Crystal	Space group	System	Functional	Remark	Result	experimental value
orthorhombic Hf2TiNi2	Immm	(0 0 1) face, 4.2 Å thick film	vdW-DF3-opt2	doubtful: it includes the strain energy of another functional's geometry	surface energy 2.47 J/m²	-
Co2ZrSi2	I4/mmm	Mo substituting for Co, 1 in 10	DFT-PBEsol	-	substitution energy 2.13 eV	-
4H-cadmium(II) bromide	-	two-dimensional (2D) nanosheet, 4-layer	DFT (LDA)	-	mean electron effective mass 0.25 electron masses	-
In4NP2As	Pm	-	DFT-PBEsol	-	calculated gap between filled and empty levels 0.000 eV	-
La3Cu	Pnma	(100) surface, 7.0 Å film	HISS	doubtful: it includes the strain energy of another functional's geometry	surface energy 0.81 J/m²	-
trigonal ordered TaSnS3.5Se0.5	P3m1	neutral S-on-Sn antisite defect (site 2 of 2), 48-atom supercell	DFT (LDA)	-	density of states within about 0.4 eV of the Fermi level 0.311 states/eV per atom	-
Hg2NbF6	P-31m	(10-10) surface, 13.0 Å film	DFT (r2SCAN)	-	mean distance to the nearest neighbour 2.098 Å; distance between the film's outermost nuclei 11.64 Å; shortest distance between two atoms 1.901 Å	-
trigonal HfSeTe	P3m1	substitutional Bi impurity at the Se site (site 1 of 4), 1 of 16 replaced	DFT (r2SCAN)	-	density of states within about 0.4 eV of the Fermi level 0.198 states/eV per atom	-
triclinic ordered Rb2AgAsSe0.5S3.5	P1	closely spaced impurity pair	hybrid DFT (HSE06)	-	lattice constant a 7.846 Å; lattice constant b 11.31 Å; lattice constant c 11.64 Å; shortest distance between the two Se atoms 3.541 Å	-
B2 CoGa	Pm-3m	substitutional Sn impurity at the Co site, 1 of 16 replaced	DFT-PBEsol	-	substitution energy 3.56 eV	-
Eu3Cu2Zn2P4	P-3m1	-	BEEF-vdW	-	density of states within about 0.4 eV of the Fermi level 1.500 states/eV per atom; spin polarisation near the Fermi level 97.18 %; largest spin moment on one atom 6.584 μB	-
cubic MgBe7C4	P-43m	-	DFT (r2SCAN)	-	hole mass (harmonic mean over directions) 0.345 m_e; shear modulus (Hill average) 144.5 GPa; Young's modulus (Hill average) 343.6 GPa; energy of mixing from Mg2C and Be2C in the Fm-3m structure 176.3 meV/atom; Poisson's ratio (Hill average) 0.189; longitudinal speed of sound in a polycrystal 12.32 km/s	-
Hf3Te2	I4/mmm	Sn substituting for Hf (10-fold site), 1 in 15	r2SCAN+D3(BJ)	-	lattice constant a 3.644 Å; lattice constant c 18.35 Å; mean distance from the doped site to its 10 nearest neighbours 3.134 Å; change in volume per atom -1.109 %	-
orthorhombic La2RuN3	Immm	substitutional C impurity at the N site (next to 2 Ru), 1 of 15 replaced	DFT (r2SCAN)	-	substitution energy 1.75 eV	-
β-yttrium pyrosilicate	-	substitutional Ti impurity at the Si site, 1 of 6 replaced	hybrid DFT (HSE06)	-	substitution energy -0.45 eV	-
trigonal NbMoSeTe3	P3m1	neutral F in an interstitial position, 24-atom supercell	hybrid DFT (HSE06)	-	net spin moment of the cell 1.609 μB; largest spin moment on one atom 0.485 μB; density of states within about 0.4 eV of the Fermi level 0.187 states/eV per atom; spin polarisation near the Fermi level -38.52 %	-
hexagonal cadmium selenide	-	(10-10) face, 7.5 Å thick film	vdW-DF2	-	ionization potential 5.98 eV	CdSe (P63mc): ionisation energy = 6.65 eV
tetragonal MgNb2Rh3	P4/mmm	(1 1 0) face, 6.2 Å thick film	BEEF-vdW	-	calculated band gap 0.00 eV	-
monoclinic Pd3Te2Se2	Cm	-	hybrid DFT (HSE06)	-	volume 21.3 Å³ per atom	-
tetragonal ordered ZnSe0.2Te0.8	I-4m2	-	Stillinger-Weber (force field)	-	elastic constant C44 27.59 GPa; Poisson's ratio (Hill average) 0.324; longitudinal speed of sound in a polycrystal 4.033 km/s; transverse speed of sound in a polycrystal 2.059 km/s; elastic Debye temperature 228.3 K	-
tetragonal ordered InP0.25As0.25Sb0.5	I-42m	neutral native P interstitial, supercell size: 32 atoms, reference: pure elements	hybrid DFT (HSE06)	doubtful	formation energy 2.50 eV	-
rhombohedral Ba4Zn2In	R-3m	(10-11) face, 9.8 Å thick film	MS-PBEl	-	density of states within about 0.2 eV of the Fermi level 0.856 states/eV per atom	-
pyrochlore calcium pyroantimonate	-	neutral missing Ca atom, 44-atom supercell	DFT (r2SCAN)	-	net spin moment of the cell 2 μB; largest spin moment on one atom 0.874 μB	-
monoclinic Y3Ir2Ga9	C2/m	substitutional In impurity at the Ga site (8-fold site), 1 of 18 replaced	DFT-PBEsol	-	substitution energy 0.62 eV	-
cubic LiCa2TcH6	Fm-3m	neutral missing H atom, 40-atom supercell	hybrid DFT (HSE06)	-	mean outward shift of the defect site's first shell of neighbours -0.005 Å; largest shift of a host atom 0.035 Å	-
P	Amm2	neutral P vacancy (site 1 of 4), 24-atom cell, from the pure elements	rVV10	-	formation energy 0.66 eV	-
full-Heusler TiPd2Sn	-	-	DFT-PBEsol	-	formation energy -0.64 eV per atom	-
hexagonal ordered Hf0.5Ti0.5N	P63/mmc	(11-20) face, 6.1 Å thick film	hybrid DFT (HSE06)	doubtful: it includes the strain energy of another functional's geometry	surface energy 2.68 J/m²	-
trigonal Sr3Al2MoO9	P-3m1	neutral missing Sr atom (site 2 of 2), supercell size: 45 atoms, reference: pure elements	optB86b-vdW	doubtful: it includes the strain energy of another functional's geometry	formation energy 8.42 eV	-
cubic Laves phase ZrCo2	-	substitutional Y impurity at the Zr site, 1 of 8 replaced	TM	doubtful: it includes the strain energy of another functional's geometry	substitution energy 0.75 eV	-
tetragonal VFePtPd	I-4m2	(1 0 0) face, 3.8 Å thick film	hybrid DFT (HSE06)	doubtful	work function 4.39 eV	-
tetragonal ScNb2Al	P4/mmm	substitutional Zr impurity at the Sc site, 1 of 8 replaced	rVV10	doubtful: it includes the strain energy of another functional's geometry	substitution energy -0.05 eV	-